DFT results

TaRu5Al4 (space group #123), neutral antisite Ru on the Ta sublattice, 40-atom cell, from the pure elements by SG4 (remark: doubtful: it includes the strain energy of another functional's geometry) → energy of formation 2.2 eV
Hf3Cu2Zn3 (space group #189), neutral Xe interstitial, 24-atom cell, from the pure elements by OFR2 (remark: doubtful: it includes the strain energy of another functional's geometry) → energy of formation 5.2 eV
Y5Hf3N8 (space group #166), neutral vacant N site (next to 3 Hf and 3 Y), 32-atom cell, from the pure elements by PET-MAD-S 1.6 (machine-learned potential) → energy of formation 4.5 eV
Pb2AsI (space group #160), neutral interstitial As, 28-atom cell, from the pure elements by PBEsol → energy of formation 1.2 eV
AgNi2AsO6 (space group R3), neutral As interstitial, 40-atom cell, from the pure elements by HSE06 (remark: doubtful: two programs disagree under PBEsol) → energy of formation -5.2 eV
Ba3Sc2HfO9 (space group #164), neutral antisite Hf on the Sc sublattice, 30-atom cell, from the pure elements by PET-OMat-S (machine-learned potential) → energy of formation -2.9 eV
Ti4GeSi (space group #124), neutral vacant Ge site, 24-atom cell, from the pure elements by r2SCAN → energy of formation 2.8 eV
Ti3TaRu2 (space group #123), neutral antisite Ta on the Ru sublattice, 24-atom cell, from the pure elements by PET-OMat-S (machine-learned potential) → energy of formation 2.2 eV